Within RPBE ΔSCF on r²SCAN+rVV10 geometries, a C atom (bonded to H, N and C; one of 2 alike) of intact adsorbed pyridine on (110) surface of molybdenum with a 2×1 superstructure of oxygen in threefold hollows at half-monolayer coverage (surface coverage 0.89 nm⁻²) (remark: its lab check passed, but had no case like this) is found to have a BE(C 1s) relative to the Fermi edge with single-line experimental calibration of 285.00 eV.
Si at the La position in hexagonal La₂O₃ (lowest formation energy configuration for each q) was studied in r2SCAN (remark: not checked against measurements), where its lowest principal value of the elastic dipole tensor for q = -1, E_F = E_VBM (positive = expansive) equals 0.4 eV, its second-largest principal value of the elastic dipole tensor P_ij at q = -1 with the Fermi level at the valence band edge (positive sign for expansion) equals 2.4 eV and its largest elastic dipole eigenvalue at charge -1, Fermi energy at the valence-band maximum (positive if the lattice expands) equals 7.1 eV.